Calculated properties

- Si vacancy near the interface of nitrided SiO2 on Si(110), 2.7 Å into the Si from interface 1, at a site bonded to 4 Si: HISS (remark: one site in one model; one charge is only metastable; a nearby site is lower; a lower state of another sort isn't counted; the same calculation in HSE06 missed its lab check) E(-1/-2) − E<sub>V</sub>, with E<sub>V</sub> of Si 1.48 eV